Simulation summary

Task: estimate the ωB97X-D3(BJ) result for gaseous BF3(SMe2)⁺ (doublet, in loosely held pieces, cation of: (dimethyl sulfide)trifluoroboron).
Answer: B-F distance (min.) 1.306 Å and internuclear separation R(B–S) 4.286 Å